DFT results

When Au (I4/mmm) is calculated with RPBE, the N(E) within ~0.2 eV of EF is 0.267 states/eV per atom and the average vF is 14.45 10⁵ m/s.
When a free-standing 2D crystal of monoclinic Zr₂TiSSe₅ (Cm) (2 ML) is calculated with PBE+D3(BJ) (remark: doubtful), the N(E) within ~0.2 eV of EF is 0.108 states/eV per atom.
When Ru3Sb (Pm-3m) is calculated with DFT (PBE), the N(E) within ~0.2 eV of EF is 1.683 states/eV per atom.
We ran PBE+D3(BJ) on cubic Li₂ZnGe (F4̄3m) (remark: doubtful) and found that its N(E) within ~0.2 eV of EF is 0.030 states/eV per atom.
When hexagonal HfZrN₂ (P6̄m2) is calculated with DFT (LDA), the N(E) within ~0.2 eV of EF is 0.267 states/eV per atom.
We ran DFT (r2SCAN) on the (010) surface of PtCu2 (P21/m) (5.4 Å film) and found that its N(E) within ~0.2 eV of EF is 0.419 states/eV per atom.
We ran WC on the (112̄0) facet of trigonal CrPtTe₂ (P3̄m1) (4.2 Å thin film) and found that its N(E) within ~0.2 eV of EF is 0.494 states/eV per atom and its maximum atom-resolved spin moment is 3.227 μ_B.
When the (001) facet of orthorhombic Ga (Cmce) (7.0 Å thin film) is calculated with DFT (PBE), the N(E) within ~0.2 eV of EF is 0.406 states/eV per atom.
When a thin (001)-oriented layer of AuGa (~13 Å thick, outermost Ga replaced by Zn) is calculated with RPBE, the N(E) within ~0.2 eV of EF is 0.342 states/eV per atom.
When the (112̄0) facet of trigonal PdTe₂ (P3̄m1) (4.0 Å thin film) is calculated with DFT (PBEsol), the N(E) within ~0.2 eV of EF is 0.554 states/eV per atom.
When the (11-20) surface of TiWC2 (R-3m) (9.1 Å film) is calculated with DFT (PBE), the N(E) within ~0.2 eV of EF is 0.369 states/eV per atom.
We ran DFT (LDA) on VMoN2 (P63/mmc) and found that its N(E) within ~0.2 eV of EF is 0.432 states/eV per atom.
When 4H-Ag is calculated with PBE+D3(BJ), the N(E) within ~0.2 eV of EF is 0.272 states/eV per atom and the average vF is 13.64 10⁵ m/s.
We ran DFT (PBEsol) on a thin (010)-oriented layer of ScInN₂ (~8 Å slab cut parallel to {110} of the cubic parent structure, with Ga occupying the outermost Sc sites) and found that its N(E) within ~0.2 eV of EF is 0.241 states/eV per atom.
When monoclinic TiPdSi₂ (P2₁/m) is calculated with DFT (LDA), the N(E) within ~0.2 eV of EF is 0.337 states/eV per atom.
When the (001) facet of rock-salt ZrN (Fm3̄m) (4.6 Å thin film) is calculated with DFT (PBEsol), the N(E) within ~0.2 eV of EF is 0.473 states/eV per atom.
We ran DFT (r2SCAN) on 2H-TaS₂ and found that its N(E) within ~0.2 eV of EF is 0.719 states/eV per atom.
When the (0001) surface of Ti (P6/mmm) (6.5 Å film) is calculated with DFT (PBEsol), the N(E) within ~0.2 eV of EF is 1.284 states/eV per atom.
When the (100) facet of orthorhombic TiIrSi₂ (Pmn2₁) (3.9 Å thin film) is calculated with DFT (PBE), the N(E) within ~0.2 eV of EF is 1.025 states/eV per atom.
We ran WC on the (110) facet of tetragonal CsK (P4/mmm) (12.2 Å thin film) (remark: doubtful) and found that its N(E) within ~0.2 eV of EF is 0.931 states/eV per atom.
We ran DFT (PBEsol) on the (110) facet of cubic Pt (Fm3̄m) (15.2 Å thin film) and found that its N(E) within ~0.2 eV of EF is 1.834 states/eV per atom.
We ran DFT (r2SCAN) on a thin (100)-oriented layer of AgIn (approximately 7 Å thick, indexed in the ordered unit cell, with Ga on the outermost In sites) and found that its N(E) within ~0.2 eV of EF is 0.342 states/eV per atom.
We ran DFT (PBE) on the (010) facet of orthorhombic TaVP₂ (Imm2) (6.6 Å thin film) and found that its N(E) within ~0.2 eV of EF is 0.625 states/eV per atom.
When the (110) facet of tetragonal MnCuCdAl (P4mm) (4.0 Å thin film) is calculated with DFT (PBEsol), the N(E) within ~0.2 eV of EF is 0.805 states/eV per atom, the DOS spin polarization near EF is -31.31 % and the maximum atom-resolved spin moment is 3.307 μ_B.